Calculated properties

[DFT-HSE06] Cd₃HgSTe₃ (space group R3m): V/N = 32.7 Å3/atom